compound; space group; method; result; experiment
Ca3GeTe4; R3m; r2SCAN, averaged at 300 K; mean hole mass 0.40 mₑ; -
Sr2AlNbO6; Fm-3m; r2SCAN+rVV10, averaged at 300 K; mean hole mass 1.76 mₑ; -
GaSn2TaO8; P2; r2SCAN, averaged at 300 K; mean hole mass 5.10 mₑ; -
Cu2CdSiSe4; Pmn21; r2SCAN, averaged at 300 K; mean hole mass 0.83 mₑ; -
NaTi2N3; Cmcm; r2SCAN, averaged at 300 K; mean hole mass 0.19 mₑ; -
HgSbO3; P-31m; r2SCAN, averaged at 300 K; mean hole mass 0.81 mₑ; -
Cs3TlCl4; Fmm2; r2SCAN, averaged at 300 K; mean hole mass 1.25 mₑ; -
Hg2AsCl; Pmma; r2SCAN+D4, averaged at 300 K; mean hole mass 0.33 mₑ; -
CdS; P63/mmc; a calculation of effective masses (r2SCAN on HSE06+D3's structure, without spin-orbit coupling); "mean hole mass 0.61 mₑ; density-of-states mass of the electrons 0.27 mₑ; electron mass in the lightest direction 0.21 mₑ; electron mass in the heaviest direction 0.51 mₑ; electrons' distance to the next band at their edge 0.21 eV; density-of-states mass of the holes 3.47 mₑ"; "CdS (P63mc): hole mass 0.8 m_e (300 K); CdS (wurtzite, P63mc): electron mass 0.205 m_e (single crystal, exciton magneto-absorption)"
Ge11Si3; R3; r2SCAN+rVV10, averaged at 300 K; mean hole mass 0.24 mₑ; -
La2Cd3Sn3O12; P-1; r2SCAN, averaged at 300 K; mean hole mass 1.55 mₑ; -
1T-Sc2CCl2; P-3m1; r2SCAN+D4, averaged at 300 K; mean hole mass 1.92 mₑ; -